Calculated properties

hexagonal Y3CoAl3Si2 (P-62m, #189) by SevenNet-0 (machine-learned potential) (remark: without LO-TO splitting) -> highest zone-center phonon 275 cm⁻¹
orthorhombic V2Co3 (Cmcm, #63) by PET-OMat-S (machine-learned potential) -> volume 11.5 Å³ per atom
monoclinic Sc5GeSeS4 (C2/m, #12) by DFT-r2SCAN -> lattice constant a 11.91 Å, lattice constant b 5.260 Å, lattice constant c 7.518 Å, density 3.754 g/cm³, mean distance to the nearest neighbour 2.619 Å, β of the conventional cell 108.5 °
tetragonal RhNi3Cu4 (I4/mmm, #139) by DFT-PBEsol -> elastic constant C13 177.2 GPa, elastic constant C33 248.0 GPa, elastic constant C44 109.2 GPa, largest spin moment on one atom 0.476 μB, Poisson's ratio (Hill average) 0.349, longitudinal speed of sound in a polycrystal 5.468 km/s
monoclinic C6H6Se4 (P21, #4) by HSE06+D3 -> shortest distance from H to its first shell of neighbours 1.084 Å, longest distance from H to its first shell of neighbours 1.097 Å
fcc argon, 1.5 GPa by r²SCAN+D3(BJ) -> theoretical smallest direct gap 9.861 eV; vs experiment: Ar (fcc, Fm-3m) at ambient pressure: band gap = 14.2 eV
tetragonal Ru2CuAl (P4/mmm, #123) by HSE12s -> theoretical band gap 0.00 eV
cubic FeIr3 (Pm-3m, #221) by r²SCAN+SOC -> theoretical band gap 0.00 eV
rhombohedral Pb2Zn5S7 (R3m, #160) by PET-OMAD-S (machine-learned potential) (remark: without LO-TO splitting) -> highest zone-center phonon 334 cm⁻¹
tetragonal Cd4S2SeTe (I-42m, #121) by PET-MAD-S 1.6+D3(BJ) (machine-learned potential) -> shear modulus (Hill average) 14.50 GPa, Young's modulus (Hill average) 39.82 GPa, highest zone-centre vibration of the computed cell 276.4 cm⁻¹, energy relative to the P-4m2 order -2.008 meV/atom, Poisson's ratio (Hill average) 0.373, longitudinal speed of sound in a polycrystal 3.657 km/s
orthorhombic Cd3Hg2Te5 (Imm2, #44) by GW (G0W0@r²SCAN) -> theoretical smallest direct gap 0.794 eV
tetragonal CuSnSb2 (I-42d, #122), 3 GPa by DFT-r2SCAN -> lattice constant a 6.091 Å, lattice constant c 12.12 Å, density 6.289 g/cm³, mean distance to the nearest neighbour 2.562 Å, shortest distance from Sb to its first shell of neighbours 2.481 Å, longest distance from Sb to its first shell of neighbours 2.481 Å
Ru4CoNi3 (Imm2) by PBEsol+DMFT -> largest lasting moment of a d shell in the paramagnet 0.509 μB, largest instantaneous moment of a d shell 1.593 μB, mass enhancement of the quasiparticles 1.486
tetragonal SrMg2Hg2 (I4/mmm, #139) by DFT-HSE06 -> volume 26.9 Å³ per atom
F (R-3m), at 4 GPa by DD-RSH-CAM -> theoretical smallest direct gap 12.38 eV
tetragonal MoCo4Al5 (P4/mmm, #123) by DFT-r2SCAN -> shear modulus (Hill average) 111.2 GPa, Young's modulus (Hill average) 280.4 GPa, elastic constant C11 318.7 GPa, elastic constant C12 132.7 GPa, elastic constant C13 143.9 GPa, elastic constant C33 278.3 GPa